| Crystal | System | Functional | Remark | Result |
|---|---|---|---|---|
| amorphous In-Zn oxide (In:Zn = 1:3) | O atom (of those within 4 Å) whose 1s level changes most at interstitial H (charge -1) | HSE06 on r²SCAN geometries | such values missed their lab check; a learned potential made the glass; some sites may ionize in a larger cell; some sites aren't minima in HSE06; some sites include a lasting rearrangement of the glass; most sites probably have a lower form | size of the quadrupole coupling C_Q of ¹⁷O (mean over the 5 sites where it's bonded to 4 Zn) 2.94 MHz |
| amorphous In-Zn oxide (In:Zn = 1:2) | O atom (of those within 4 Å) whose 1s level changes most at interstitial H (charge -1) | LAK on r²SCAN geometries | such values missed their lab check; a learned potential made the glass; some sites may ionize in a larger cell; some sites aren't minima in HSE06; some sites include a lasting rearrangement of the glass; most sites probably have a lower form | size of the quadrupole coupling C_Q of ¹⁷O (mean over the 8 sites where it's bonded to 1 In and 3 Zn) 2.37 MHz |
| non-crystalline InGaZnO₄ | hydroxyl's O at interstitial H (charge +1) | r2SCAN | such values missed their lab check; a learned potential made the glass; some sites aren't minima in HSE06; some sites include a lasting rearrangement of the glass | size of the quadrupole coupling C_Q of ¹⁷O (mean over 66 sites) 5.61 MHz; size of the quadrupole coupling C_Q of ¹⁷O (lowest of 66 sites) 3.66 MHz; size of the quadrupole coupling C_Q of ¹⁷O (highest of 66 sites) 7.81 MHz; scatter (1σ) of the size of the quadrupole coupling C_Q of ¹⁷O (over 66 sites) 0.94 MHz |